Computed values

Zn3Mn5O8 (I-43m) by r²SCAN+U, by a search for non-collinear orders -> net moment with spins free to turn 2.43 μB per formula unit